DFT results

We ran optB88-vdW//rev-vdW-DF2 on the reaction Ni(dmap)2* + O* → Ni(CH3N(CH3)CH2C(CH3)O)(dmap)* + OH* on Ni(111) (dmap: 1-dimethylamino-2-propoxide) (remark: the same calculation in rev-vdW-DF2 missed its lab check) and found that its activation barrier from reactants adsorbed at infinite separation is 1.38 eV. When F⁻ formation from gaseous NbFCl4 by electron-induced ion-pair dissociation, leaving NbCl4⁺ is calculated with PBE0-D3(BJ)//ωB97X-D3(BJ) (remark: not checked against measurements), the thermodynamic threshold energy at 0 K is 8.96 eV. We ran detailed balance with unit sticking on rev-vdW-DF2 on SiH2Cl2 adsorbed on Si-terminated TaSi2(10-12) (remark: this method missed its lab check on binding energies; some starts fell apart, so it may be short-lived) and found that its log10 k_des (s⁻¹) at 200 °C is 7.8, its log10 k_des (s⁻¹) at 300 °C is 9.4 and its log10 k_des (s⁻¹) at 400 °C is 10.4. We ran LAK on Sn5Ba (No. 191) (geometry optimized at the r²SCAN level) and found that its product of bulk resistivity and electron mean free path for current along a, with constant mean free path is 9.80 ×10⁻¹⁶ Ω m², its ρ₀λ product along c (constant mean free path approximation) is 35.9 ×10⁻¹⁶ Ω m² and its resistivity × mean free path (constant MFP, based on direction-averaged conductivity) is 12.9 ×10⁻¹⁶ Ω m². We ran HSE06 hybrid DFT on sodium in an interstitial position in Al7BN8 (No. 8) (alloy with ordered site occupancies) (remark: a lower state may be missing; the carriers may be the host's own; a further charge may be stable; this method missed its lab check) and found that its highest stable defect charge state is 1 e and its q_min (lowest stable charge state) is 0.00 e. We ran rev-vdW-DF2 on the bond scission of adsorbed N(CH3)2 that gives CH3NCH2* and H* on molybdenum (110) (remark: not checked against measurements) and found that its reaction energy for separately adsorbed reactants and products is -0.80 eV. We ran ωB97M-V//ωB97X-D3(BJ) on the gas-phase dissociation SiH(OEt)2⁻ → Si(OEt)2 + H⁻ (remark: not checked against measurements) and found that its energy change on dissociation at 0 K is 2.21 eV. We ran HSE06 on r²SCAN geometries on a Ga atom (bonded to 4 O; 3.41 Å from the defect) at interstitial H (charge -1; as H on metal; nearest metals Zn at 1.6 Å, Zn at 1.8 Å, Zn at 2.8 Å, Zn at 3.2 Å and Ga at 3.3 Å) in amorphous Ga-Zn mixed oxide with a molar Ga-to-Zn ratio of 1:2 (remark: such values missed their lab check; a learned potential made the glass; usually not the lowest form at this charge; includes a lasting rearrangement of the glass) and found that its ⁷¹Ga QCC (C_Q) is -10.0 MHz. When polar orthorhombic (Pca21) HfO2 with uncompensated vacancies on 1.56% of the O sites ((001) film at 0% biaxial strain, Hf32O63 cell) is calculated with r²SCAN+rVV10 (remark: not checked against measurements), the a-axis lattice constant is 5.230 Å, the cell parameter b is 5.017 Å and the cell parameter c is 5.035 Å. We ran B2GP-PLYP-D3(BJ)//ωB97X-D3(BJ) on the gas-phase dissociative ionization e⁻ + HfCp2H2 → HfCpH2 + Cp⁺ + 2 e⁻ (remark: not checked against measurements) and found that its thermodynamic threshold energy at 0 K is 13.27 eV. We ran r2SCAN meta-GGA on the N_O defect in a-In-Zn-O (In/Zn = 2/1) (at an O site with original bond lengths of 2.11, 2.14 and 2.16 Å (In–O) and 2.39 Å (Zn–O)) (remark: a learned potential made the glass; not checked against measurements, and a related check on crystals missed; a single hole may be bound too weakly; one site in one model; in a larger cell the conduction band may take its electrons) and found that its effective electron correlation energy (U) is 0.46 eV. We ran DFT-LDA on layered hexagonal AlN alloyed with La (8.33% of the cation sublattice), flat layers imposed (on a wurtzite-phase (0001) template at +2% epitaxial strain, single quasirandom Al44La4N48 supercell) (remark: not checked against measurements) and found that its a-axis lattice constant is 3.225 Å and its cell parameter c is 4.481 Å.